Computed values

crystal  symmetry  case  method  remark  substitution energy [eV]
Zr7Te  Fm-3m  Br substituting for Te, 1 in 4  r2SCAN  -  2.10
B20 ruthenium monosilicide  -  Ru-site Br, 1 in 16  PET-OMAD-S (machine-learned potential)  -  4.55
Ga6P3As2Sb  Cm  Sn substituting for As (site 2 of 2), 1 in 6  r2SCAN+D3(BJ)  doubtful  1.79
GaAl5  P-6m2  In substituting for Ga, 1 in 4  PET-MAD-S 1.6 (machine-learned potential)  -  0.43
MgPbSn2Te4  P2/m  Bi substituting for Pb, 1 in 4  r2SCAN  doubtful  1.01
Mg4IrRh3  R-3m, no. 166  Mg-site Cd (next to 3 Ir and 5 Rh), 1 in 16  MACE-MPA-0 (machine-learned potential)  -  0.95
rock-salt indium nitride  Fm-3m, no. 225  In-site Hg, 1 in 16  r2SCAN  -  3.36
MgCd5Se6  R3, no. 146  Se-site Te (site 2 of 4), 1 in 12  PBEsol+D3(BJ)  doubtful: it includes the strain energy of another functional's geometry  0.65
Ca2Cr2O5  Cm, no. 8  Cr-site Mg (4-fold site), 1 in 8  r2SCAN+rVV10  not the ground state; doubtful: it includes the strain energy of another functional's geometry  -2.06
Mg2PtPd  Cmmm, no. 65  Pt-site Ni, 1 in 8  PET-OMat-S (machine-learned potential)  -  1.47
tetragonal strontium titanate  -  Ti-site Nb, 1 in 8  BLYP  doubtful: it includes the strain energy of another functional's geometry  1.31
Ti2AlC MAX phase  P63/mmc, no. 194  Ti-site Co, 1 in 16  r2SCAN  -  2.73